Computed values

Task: estimate the PBEsol result for wurtzite CdS (P63mc).
Answer: relative energy vs. the sphalerite-type polymorph -1.66 meV atom⁻¹

Task: estimate the PBEsol+D3 result for ZnO (P6₃/mmc).
Answer: relative energy vs. the sphalerite-type polymorph 284.4 meV atom⁻¹

Q: What does r2SCAN give for ZnTe (P6₃/mmc) (remark: doubtful: it includes the strain energy of another functional's geometry)?
A: The relative energy vs. the sphalerite-type polymorph is 359.2 meV atom⁻¹.

Q: What does LDA give for ZnSe (P6₃/mmc)?
A: The relative energy vs. the sphalerite-type polymorph is 276.6 meV atom⁻¹.

Task: estimate the PET-OMAD-S (machine-learned potential) result for GaP (R-3m).
Answer: relative energy vs. the sphalerite-type polymorph 121.2 meV atom⁻¹

Task: estimate the LDA result for rock-salt MgSe (Fm-3m) (remark: doubtful: it includes the strain energy of another functional's geometry).
Answer: relative energy vs. the sphalerite-type polymorph -57.14 meV atom⁻¹

Task: estimate the r²SCAN+D3(BJ) result for wurtzite AlSb (remark: doubtful: it includes the strain energy of another functional's geometry).
Answer: relative energy vs. the sphalerite-type polymorph 7.76 meV atom⁻¹

Task: estimate the MACE-MPA-0 (machine-learned potential) result for BeSe (P6₃/mmc).
Answer: relative energy vs. the sphalerite-type polymorph 489.4 meV atom⁻¹

Q: What does PET-OMAD-S (machine-learned potential) give for SiC (P-6m2)?
A: The relative energy vs. the sphalerite-type polymorph is 1300 meV atom⁻¹.

Q: What does GFN1-xTB (tight binding) give for BP (P6₃/mmc)?
A: The relative energy vs. the sphalerite-type polymorph is 516.2 meV atom⁻¹.

Q: What does LDA give for rock-salt GaAs (Fm3̄m) (remark: doubtful: it includes the strain energy of another functional's geometry)?
A: The relative energy vs. the sphalerite-type polymorph is 268.5 meV atom⁻¹.

Task: estimate the r2SCAN result for wurtzite InSb (remark: doubtful: it includes the strain energy of another functional's geometry).
Answer: relative energy vs. the sphalerite-type polymorph 8.91 meV atom⁻¹